Compound	Space group	System	Method	Remark	Result
alpha-Al2O3	R-3c	Ga on Al's site next to Ga on Al's site, charge -1, spin 1/2, about C1 symmetry, nucleus: O with 3 Al at 1.81 to 1.92 Å and 1 Ga at 1.98 Å, 1.98 Å from the atom with the most spin	DD-PBE0 on HSE06 geometries	this charge is never the stable one	isotropic ¹⁷O hyperfine coupling a -164 MHz; axial ¹⁷O hyperfine coupling b (A∥ = a + 2b) -15.5 MHz; quadrupole coupling eQVzz/h of ¹⁷O 1.93 MHz; net spin on the atom (in its Voronoi cell) 0.102 electrons
m-HfO<sub>2</sub>	-	Zr-S pair (ZrHf–SO), charge +1, spin 1/2, on the O site with 3 Hf at a mean 2.08 Å, about C1 symmetry, nucleus: O with 1 Zr at 2.06 Å and 2 Hf at 2.10 to 2.15 Å, 3.0 Å from the atom with the most spin	r2SCAN on HSE06 geometries	this charge is never the stable one; in a test radical the isotropic part was over 25% off the all-electron value	isotropic ¹⁷O hyperfine coupling a -7.31 MHz; axial ¹⁷O hyperfine coupling b (A∥ = a + 2b) -4.06 MHz
β-Ga2O3	C2/m	Ge on Ga's site next to interstitial O, charge 0, spin 1/2, on the Ga site with 4 O at a mean 1.84 Å, about C1 symmetry, nucleus: O with 3 Ga at 1.86 to 1.95 Å and 1 O at 2.00 Å, 2.0 Å from the atom with the most spin	HSE	this charge is never the stable one	isotropic ¹⁷O hyperfine coupling a -84.5 MHz; axial ¹⁷O hyperfine coupling b (A∥ = a + 2b) -56.1 MHz; quadrupole coupling eQVzz/h of ¹⁷O -1.15 MHz; field-gradient asymmetry η 0.43; net spin on the atom (in its Voronoi cell) 0.326 electrons; net s spin on the atom (in its PAW sphere) 0.012 electrons
HfZrO4	Pc	Al on Zr's site next to Ga on Hf's site, polar orthorhombic phase, Hf and Zr in alternate (001) planes, charge -1, spin 1/2, about C1 symmetry, nucleus: O with 1 Al at 1.95 Å and 1 Zr at 2.42 Å, with the most spin	HSE	this charge is never the stable one	isotropic ¹⁷O hyperfine coupling a -52.4 MHz; axial ¹⁷O hyperfine coupling b (A∥ = a + 2b) -129 MHz; quadrupole coupling eQVzz/h of ¹⁷O -14.1 MHz; field-gradient asymmetry η 0.28; net spin on the atom (in its Voronoi cell) 0.874 electrons; net s spin on the atom (in its PAW sphere) 0.013 electrons
monoclinic ZrO<sub>2</sub>	P2<sub>1</sub>/c	N-Ga pair (NO–GaZr), charge -1, spin 1/2, on the O site with 3 Zr at a mean 2.09 Å, about C1 symmetry, nucleus: O with 3 Zr at 2.04 to 2.17 Å, 2.96 Å from the atom with the most spin	PBEsol on HSE06 geometries	this charge is never the stable one	isotropic ¹⁷O hyperfine coupling a -4.17 MHz; axial ¹⁷O hyperfine coupling b (A∥ = a + 2b) -4.73 MHz; quadrupole coupling eQVzz/h of ¹⁷O -0.63 MHz; net spin on the atom (in its Voronoi cell) 0.031 electrons
cubic Y<sub>2</sub>O<sub>3</sub>	-	Ge-Ca pair (GeY–CaY), charge +1, spin 1/2, on the Y site with 6 O at a mean 2.28 Å and the Y site with 6 O at a mean 2.28 Å, about C1 symmetry, nucleus: O with 2 Y at 2.23 to 2.29 Å and 1 Ca at 2.38 Å, with the most spin	HSE	-	isotropic ¹⁷O hyperfine coupling a -40.9 MHz; axial ¹⁷O hyperfine coupling b (A∥ = a + 2b) -126 MHz; quadrupole coupling eQVzz/h of ¹⁷O -15.5 MHz; field-gradient asymmetry η 0.06; net spin on the atom (in its Voronoi cell) 0.863 electrons; net s spin on the atom (in its PAW sphere) 0.011 electrons
rutile SnO<sub>2</sub>	-	substitutional Bi on the Sn site (BiSn), charge 0, spin 1/2, about D2h symmetry, nucleus: O with 2 Sn at 2.05 Å and 1 Bi at 2.18 Å, 2.18 Å from the atom with the most spin, mean of 4 alike	PBEsol on HSE06 geometries	-	isotropic ¹⁷O hyperfine coupling a -59.2 MHz; axial ¹⁷O hyperfine coupling b (A∥ = a + 2b) -15.0 MHz; quadrupole coupling eQVzz/h of ¹⁷O 6.68 MHz; net spin on the atom (in its Voronoi cell) 0.097 electrons
α-quartz SiO<sub>2</sub>	-	Li-Al pair (Li<sub>i</sub>–Al<sub>Si</sub>), charge -1, spin 1/2, about C1 symmetry, nucleus: O with 2 Si at 1.60 to 1.63 Å, 3.34 Å from the atom with the most spin	PBEsol on HSE06 geometries	this charge is never the stable one	isotropic ¹⁷O hyperfine coupling a -105 MHz; axial ¹⁷O hyperfine coupling b (A∥ = a + 2b) -4.31 MHz; quadrupole coupling eQVzz/h of ¹⁷O -5.60 MHz; net spin on the atom (in its Voronoi cell) 0.064 electrons
argutite (GeO<sub>2</sub>)	-	Si-N pair (SiGe–NO), charge 0, spin 1/2, about C2v symmetry, nucleus: O with 3 Ge at 1.87 to 1.92 Å, 2.72 Å from the atom with the most spin, mean of 4 alike	HSE	-	isotropic ¹⁷O hyperfine coupling a -6.04 MHz; axial ¹⁷O hyperfine coupling b (A∥ = a + 2b) -3.02 MHz; quadrupole coupling eQVzz/h of ¹⁷O 7.87 MHz; field-gradient asymmetry η 0.05; net spin on the atom (in its Voronoi cell) 0.016 electrons; net s spin on the atom (in its PAW sphere) 0.001 electrons
cubic In<sub>2</sub>O<sub>3</sub>	-	substitutional Mo on the In site (MoIn), charge +2, spin 1/2, on the In site with 6 O at a mean 2.19 Å, about C2 symmetry, nucleus: O with 1 Mo at 1.93 Å and 3 In at 2.29 to 2.36 Å, 1.93 Å from the atom with the most spin, mean of 2 alike	r2SCAN on HSE06 geometries	in a test radical the isotropic part was over 25% off the all-electron value	isotropic ¹⁷O hyperfine coupling a -7.81 MHz; axial ¹⁷O hyperfine coupling b (A∥ = a + 2b) -7.55 MHz
β-Si<sub>3</sub>N<sub>4</sub>	-	Si-O pair (SiN–ON), charge -1, spin 1/2, on the N site with 3 Si at a mean 1.74 Å and the N site with 3 Si at a mean 1.74 Å, about C1 symmetry, nucleus: O with 2 Si at 1.59 to 1.66 Å, part of the defect, 2.54 Å from the atom with the most spin	PBEsol on HSE06 geometries	-	isotropic ¹⁷O hyperfine coupling a -48.6 MHz; axial ¹⁷O hyperfine coupling b (A∥ = a + 2b) -7.18 MHz; quadrupole coupling eQVzz/h of ¹⁷O -4.21 MHz; net spin on the atom (in its Voronoi cell) 0.070 electrons
MgO	-	H-Li pair (H<sub>i</sub>–Li<sub>Mg</sub>), charge -1, spin 1/2, about C3v symmetry, nucleus: O with 6 Mg at 2.07 to 2.14 Å and 1 H at 2.28 Å, 2.28 Å from the atom with the most spin	r2SCAN on HSE06 geometries	this charge is never the stable one; in a test radical the isotropic part was over 25% off the all-electron value	isotropic ¹⁷O hyperfine coupling a -29.6 MHz; axial ¹⁷O hyperfine coupling b (A∥ = a + 2b) -6.09 MHz